DFT results

rhombohedral Na3AlBr6 [R-3] | r2SCAN+rVV10 | enthalpy of formation: -1.54 eV per atom
Si: the Si(001) surface with 1 B, 1 P, 1 Si and 1 H added, structure a516a5 | PBEsol | E_rel (start = 0): -0.20 eV
tetragonal LaPtGe [I41md] | r²SCAN | D_calc: 9.76 g/cc | formation energy ΔEcp relative to the most competing phases: -69 meV/atom | cohesive energy per atom: 5.70 eV per atom | density of states at the Fermi energy: 0.57 per eV per atom
rutile MgF2 [P42/mnm] | r²SCAN | shear modulus: 55 GPa | tensile modulus: 141 GPa [experiment: shear modulus 54.31 GPa (rutile, single crystal, 298 K, Hill average from single-crystal constants, ultrasonic pulse), Young's modulus 115 GPa]
tetragonal ThTiSb [I4/mmm] | r2SCAN+rVV10 | volume: 25.4 Å3/atom
BaTa2O6 [P-31m] | r²SCAN | D_calc: 7.02 g/cc | formation energy ΔEcp relative to the most competing phases: 17 meV/atom | cohesive energy per atom: 7.15 eV per atom [experiment: BaTa2O6 (hexagonal, P6/mmm): density 7.65 g/cm³ (experimental density)]
cubic In2Ti2O7 [Fd-3m] | r²SCAN | magnetic moment: 0.00 μ_B/atom
monoclinic sodium tetrasilicate (Na2Si4O9) [C2] | r2SCAN+rVV10 | volume: 13.8 Å3/atom